First-principles data

Y3SbO7 [P-1], at 600 K by r2SCAN -> median phonon MFP for thermal transport 24 nm, median v_g (heat carriers) 3.7 km s⁻¹, τ_median of heat-conducting phonons 5.4 ps